Computed values

r2SCAN+U run on triclinic Li3Cr2O5 [P1] finished: E_form = -2.30 eV per atom
DFT (r2SCAN) run on hexagonal Sr2GaSi3 [P6/mmm] finished: E_form = -0.46 eV per atom
DFT (r2SCAN) run on trigonal BaHgO2 [P-31m] finished: E_form = -1.72 eV per atom
DFT (r2SCAN) run on monoclinic copper silver selenide (AgCuSe) [C2/m] finished: E_form = -0.14 eV per atom
DFT-PBE run on orthorhombic Cs2NaGaAs2 [Ibam] finished: E_form = -0.51 eV per atom
r2SCAN+rVV10 run on Hg5Te2Br12 [P1] finished: E_form = -0.46 eV per atom
DFT-PBE run on C15 CaPd2 finished: E_form = -0.70 eV per atom
DFT (r2SCAN) run on ScOsPdAl [F-43m] finished: E_form = -0.69 eV per atom
DFT (r2SCAN) run on monoclinic Ca2Ir2B [C2/c] finished: E_form = -0.49 eV per atom
DFT-PBE run on cubic ScAu2Al [Fm-3m] finished: E_form = -0.71 eV per atom
hybrid DFT (HSE06) run on BaHfN2 [P4/nmm] finished: E_form = -1.40 eV per atom
DFT (r2SCAN) run on tetragonal SrGdNiO4 [I4mm] finished: E_form = -2.62 eV per atom
DFT (r2SCAN) run on tetragonal LiRhPdAs [P4/nmm] finished: E_form = -0.51 eV per atom
DFT (r2SCAN) run on KNaPdC2 [P3m1] finished: E_form = -0.01 eV per atom
DFT-PBE run on cubic dizirconium carbide finished: E_form = -0.66 eV per atom
r2SCAN+U+rVV10 run on orthorhombic Sr3Co2O5Cl2 [Immm] finished: E_form = -2.30 eV per atom
r2SCAN+rVV10 run on monoclinic Cs4RaU3O12 [Cm], nonmagnetic calculation finished: E_form = -2.99 eV per atom
DFT (r2SCAN) run on Ba2AlRuO6 [Fm-3m] finished: E_form = -2.54 eV per atom
DFT (r2SCAN) run on infinite-layer CaFeO2 [P4/mmm] finished: E_form = -2.27 eV per atom
r2SCAN+U+rVV10 run on trigonal MnTiI4 [P-3m1] finished: E_form = -0.93 eV per atom
r2SCAN+rVV10 run on 1T-manganese diselenide [P-3m1] finished: E_form = -0.69 eV per atom [experimental value: MnSe2 (Pa-3): formation enthalpy -180.5 kJ/mol (298 K)]
DFT (r2SCAN) run on rhombohedral MgGe3O6 [R-3] finished: E_form = -1.94 eV per atom
HSEsol run on chalcopyrite zinc tin phosphide [I-42d] finished: E_form = -0.25 eV per atom [experimental value: formation enthalpy -86.6 kJ/mol, or -0.224 eV/atom]
r2SCAN+rVV10 run on Mn2SiSe4 olivine finished: E_form = -0.75 eV per atom
DFT (r2SCAN) run on rhombohedral K4Cu2Sb3Te8 [R-3m] finished: E_form = -0.56 eV per atom
DFT-PBE run on NaTi2Cl6 [Fdd2] finished: E_form = -1.63 eV per atom
DFT (r2SCAN) run on Fe4BeP [P-3m1] finished: E_form = -0.08 eV per atom
DFT (r2SCAN) run on tetragonal Ta3Ga2 [P4/mbm] finished: E_form = -0.36 eV per atom
DFT (r2SCAN) run on orthorhombic ScCr2Si6 [C222] finished: E_form = -0.16 eV per atom
r2SCAN+U run on rhombohedral MnVReO7 [R3] finished: E_form = -2.05 eV per atom
hybrid DFT (HSE06) run on orthorhombic LaInTe2 [Pmmn] finished: E_form = -1.28 eV per atom
DFT (r2SCAN) run on orthorhombic CsKTeI4 [Pmmm] finished: E_form = -1.05 eV per atom